First-principles data

At the RPBE//r2SCAN+rVV10 level, the reaction Hf(OCH3)3* + F* + Si(CH3)3(OCH3)(g) → Hf(OCH3)4* + SiF(CH3)3(g) at a top Hf atom (originally bonded to 6 F) on amorphous form of HfF₄ (periodic surface cell, 1.39 nm² in area) (remark: not checked against measurements; a state may be metastable; one site of one small amorphous model) shows a reaction energy ΔE for taking up the ligand of 0.44 eV.
At the RPBE//r2SCAN+rVV10 level, the reaction Zr(acac)3* + F* + Sn(acac)2(g) → Zr(acac)4* + SnF(acac)(g) at a top Zr atom (originally bonded to 6 F; already out on the surface, 6.4 Å from its lattice site) on F-terminated m-ZrO₂(1̄11) (18.0 F nm⁻²) (on a reconstructed surface, cell area 1.33 nm²) (remark: not checked against measurements; a state may be metastable; crowded by its periodic images; the surface has many rebuilt forms, and lower ones may exist; the surface is metastable, as it has a lower form) shows a reaction energy ΔE for taking up the ligand of 1.58 eV.
At the ωB97M-V//r2SCAN+rVV10 level, the reaction Ga* + F* + HNMe2(g) → Ga(NMe2)* + HF(g) at a top Ga atom (originally bonded to 6 F) on six-coordinated surface site of GaF₃(011̄2) (periodic surface cell, 2.01 nm² in area) (remark: not checked against measurements; a state may be metastable) shows a reaction energy ΔE for taking up the ligand of 0.15 eV.
According to RPBE//r2SCAN+rVV10, the reaction Sn(NMe2)3* + F* + Ga(NMe2)3(g) → Sn(NMe2)4* + GaF(NMe2)2(g) at a top Sn atom (originally bonded to 6 F) on SnF₄(001) surface (periodic surface cell, 1.65 nm² in area) (remark: not checked against measurements; a state may be metastable) has a reaction energy ΔE for taking up the ligand of 0.27 eV.
According to r2SCAN+rVV10, the reaction Ga(tfac)2* + F* + Htfac(g) → Ga(tfac)3* + HF(g) (tfac = trifluoroacetylacetonate) at a top Ga atom (originally bonded to 3 F and 2 O) on fluorinated β-Ga₂O₃ (010) surface with an F coverage of 11.6 nm⁻² (periodic surface cell, 1.37 nm² in area) (remark: not checked against measurements; a state may be metastable; crowded by its periodic images; the surface is metastable, as it has a lower form) has a reaction energy ΔE for taking up the ligand of 0.83 eV.
According to RPBE//r2SCAN+rVV10, the reaction Sc(CF3COO)* + F* + CF3COOH(g) → Sc(CF3COO)2* + HF(g) at a top Sc atom (originally bonded to 5 F) on ScF₃(100), fivefold site (periodic surface cell, 1.62 nm² in area) (remark: not checked against measurements; a state may be metastable; includes a rearrangement of the surface) has a reaction energy ΔE for taking up the ligand of 0.82 eV.
At the rev-vdW-DF2//r2SCAN+rVV10 level, the reaction Zr(CF3COO)* + F* + CF3COOH(g) → Zr(CF3COO)2* + HF(g) at the added Zr atom (originally bonded to 6 F) on β-ZrF₄(100) with one ZrF₄ adunit (periodic surface cell, 1.54 nm² in area) (remark: not checked against measurements) shows a reaction energy ΔE for taking up the ligand of -0.31 eV.
At the RPBE//r2SCAN+rVV10 level, the reaction Ga* + F* + SiI4(g) → GaI* + SiFI3(g) at a top Ga atom (originally bonded to 3 N and 3 F) on GaN(0001), with three F for every four top Ga atoms (1.40 nm² cell) (remark: not checked against measurements; the polar slab has an unscreened field) shows a reaction energy ΔE for taking up the ligand of -1.11 eV.
According to rev-vdW-DF2//r2SCAN+rVV10, the reaction La(NH2)2* + Cl* + NH3(g) → La(NH2)3* + HCl(g) at a top La atom (originally bonded to 8 Cl) on LaCl₃(101̄0) surface (periodic surface cell, 1.96 nm² in area) (remark: not checked against measurements; a state may be metastable) has a reaction energy ΔE for taking up the ligand of 1.71 eV.
At the ωB97M-V//r2SCAN+rVV10 level, the reaction Ti(tfac)2* + Htfac(g) → Ti(tfac)3* + H* (on O) (tfac = trifluoroacetylacetonate) at a top Ti atom (originally bonded to 5 O) on adsorbate-free rutile-type TiO₂(110) (periodic surface cell, 1.15 nm² in area) (remark: not checked against measurements; a state may be metastable; crowded by its periodic images; sensitive to the slab's thickness) shows a reaction energy ΔE for taking up the ligand of -0.67 eV.
According to r2SCAN+rVV10, the reaction Pb(PMe3)* + PMe3(g) → Pb(PMe3)2* at a top Pb atom (originally bonded to 7 F) on β-PbF2(111) (1.35 nm² cell) (remark: not checked against measurements; a state may be metastable; crowded by its periodic images) has a reaction energy ΔE for taking up the ligand of 0.74 eV.
At the HSE06-D3(BJ)//r2SCAN+rVV10 level, the reaction Mn* + Cl* + Hacnac(g) → Mn(acnac)* + HCl(g) (acnac = 4-iminopent-2-en-2-olate) at a top Mn atom (originally bonded to 5 Cl) on MnCl₂(101̄4) surface (periodic surface cell, 1.58 nm² in area) (remark: not checked against measurements) shows a reaction energy ΔE for taking up the ligand of 0.35 eV.